elemental silicon-I, N_Si-Au_Si pair, charge +1, spin 1/2, about C1 symmetry, nucleus: Si with 4 Si at 2.35 to 2.39 Å, 5.97 Å from the atom with the most spin by r²SCAN on HSE06 geometries (remark: the isotropic part lacks core polarization) => isotropic ²⁹Si hyperfine coupling a -14.0 MHz, axial ²⁹Si hyperfine coupling b (A∥ = a + 2b) -3.16 MHz